First-principles data

With r2SCAN+rVV10, we obtain for NaSrYBr6 (P-31c) a mean Bader effective charge QB of Na of 0.89 e, a mean Bader effective charge QB of Sr of 1.59 e, a mean Bader effective charge QB of Y of 2.10 e and a mean Bader effective charge QB of Br of -0.76 e.
With r2SCAN+U, we obtain for BaNbV2O8 (C2/m) a mean Bader effective charge QB of Ba of 1.70 e, a mean Bader effective charge QB of Nb of 2.82 e, a mean Bader effective charge QB of V of 2.23 e and a mean Bader effective charge QB of O of -1.12 e.
With r2SCAN meta-GGA, we obtain for Ni2IrB (Cmcm) a mean Bader effective charge QB of Ni of 0.19 e, a mean Bader effective charge QB of Ir of -0.37 e and a mean Bader effective charge QB of B of -0.01 e.
Calculations on Ba2NiF6 (I4/mmm) with r2SCAN+U yield a mean Bader effective charge QB of Ba of 1.72 e, a mean Bader effective charge QB of Ni of 1.47 e and a mean Bader effective charge QB of F of -0.82 e.
Calculations on Ca5Pa3N8 (R-3m) with r2SCAN meta-GGA yield a mean Bader effective charge QB of Ca of 1.44 e, a mean Bader effective charge QB of Pa of 2.41 e and a mean Bader effective charge QB of N of -1.80 e.
Calculations on Hf3ZrO8 (P-1) with r2SCAN meta-GGA yield a mean Bader effective charge QB of Hf of 2.73 e, a mean Bader effective charge QB of Zr of 2.69 e and a mean Bader effective charge QB of O of -1.36 e.
With r2SCAN meta-GGA, we obtain for La2Sc2Ge2H (I4/mmm) a mean Bader effective charge QB of La of 1.24 e, a mean Bader effective charge QB of Sc of 1.36 e, a mean Bader effective charge QB of Ge of -2.16 e and a mean Bader effective charge QB of H of -0.87 e.
Calculations on Sr2Cu5Ga4 (Fmmm) with r2SCAN meta-GGA yield a mean Bader effective charge QB of Sr of 1.36 e, a mean Bader effective charge QB of Cu of -0.39 e and a mean Bader effective charge QB of Ga of -0.20 e.
With r2SCAN meta-GGA, we obtain for Ba2InTaO6 (Fm-3m) a mean Bader effective charge QB of Ba of 1.59 e, a mean Bader effective charge QB of In of 1.99 e, a mean Bader effective charge QB of Ta of 2.99 e and a mean Bader effective charge QB of O of -1.36 e.
Calculations on Rb3Pb2Br3Cl4 (Imm2) with r2SCAN+rVV10 yield a mean Bader effective charge QB of Rb of 0.88 e, a mean Bader effective charge QB of Pb of 1.24 e, a mean Bader effective charge QB of Br of -0.69 e and a mean Bader effective charge QB of Cl of -0.76 e.
With r2SCAN meta-GGA, we obtain for Ti2Pd3Pt (Cmmm) a mean Bader effective charge QB of Ti of 1.46 e, a mean Bader effective charge QB of Pd of -0.67 e and a mean Bader effective charge QB of Pt of -0.89 e.
With r2SCAN meta-GGA, we obtain for ScPt5Al2 (I4/mmm) a mean Bader effective charge QB of Sc of 1.73 e, a mean Bader effective charge QB of Pt of -1.24 e and a mean Bader effective charge QB of Al of 2.24 e.